Computed values

At the DFT-PBEsol level, Ba₃STe₂ in P-3m1 shows a formation energy of -1.87 eV/atom.

According to PET-OMAD-S+D3(BJ) (machine-learned potential), GaAl4As5 in I-4m2 has a formation energy of -0.34 eV/atom.

At the DFT-PBEsol level, Sc₂Se₃ in R-3c shows a formation energy of -1.67 eV/atom.

According to DFT-PBEsol, CdGePAs in R3m has a formation energy of 0.01 eV/atom.

According to DFT-r2SCAN, Ca₂Pd₂Zn in Immm has a formation energy of -0.70 eV/atom.

According to PET-MAD-S 1.6 (machine-learned potential), Zn2Cd3S2Te3 in Imm2 has a formation energy of -0.68 eV/atom.

At the DFT-r2SCAN level, TiNbAl₆ in C2/m shows a formation energy of -0.46 eV/atom.

At the DFT-PBEsol level, MnRhTe in F-43m shows a formation energy of -0.16 eV/atom.

At the DFT-r2SCAN level, Pb₂O₃ in R-3 (remark: doubtful: it relaxed to a cell whose proportions differ from the given one's by over 8%) shows a formation energy of -1.08 eV/atom. Experimentally, Pb2O3 (P21/c) has a formation enthalpy of -491.7 kJ/mol, or -1.019 eV/atom (298 K).

According to DFT-r2SCAN, GeO2 in Pa-3 has a formation energy of -1.58 eV/atom. As measured, GeO2 (hexagonal, P3121) has a formation enthalpy of -551 kJ/mol (298 K).

At the r²SCAN+rVV10 level, BaCa3O4 in Cmmm (remark: doubtful: it includes the strain energy of another functional's geometry) shows a formation energy of -3.09 eV/atom.

According to AM05, Zr₆CoSe₂ in P-62m has a formation energy of -0.78 eV/atom.

At the DFT-r2SCAN level, MgLaAl₂ in P4/mmm shows a formation energy of -0.25 eV/atom.

At the r²SCAN-L level, Al₇PAs₅Sb in R3m (remark: doubtful: it includes the strain energy of another functional's geometry) shows a formation energy of -0.55 eV/atom.

According to PBEsol+D3(BJ), MgZn3SSe3 in P3m1 (remark: doubtful: it includes the strain energy of another functional's geometry) has a formation energy of -0.78 eV/atom.

At the WC level, CdIn₂SiO₆ in R3 shows a formation energy of -1.79 eV/atom.